First-principles data

When NbZrTa2Si3Ge (Pm) (superlattice period 1 + 1) is calculated with GGA-PBEsol, the mean distance from Nb to its 12 nearest neighbours is 2.906 Å and the mean distance from Zr to its 12 nearest neighbours is 2.932 Å.